DFT results

With DFT-PBEsol, we obtain for a neutral manganese self-interstitial (Mn$_\text{i}$) in RaMnTeO$_{6}$ (P312) (27-atom simulation cell, with respect to the elemental phases) a defect formation energy of 2.4 eV.

Calculations on Mg2Zr2PdPt3 (Imm2) with DFT (r2SCAN) yield a density of 10.74 g/cc, a mean nearest-neighbor separation of 2.692 Å, a length of lattice vector a of 4.368 Å, a lattice parameter b of 17.29 Å, a length of lattice vector c of 7.558 Å and a mean nearest-neighbour (NN) distance of palladium for a coordination number of 11 of 2.825 Å.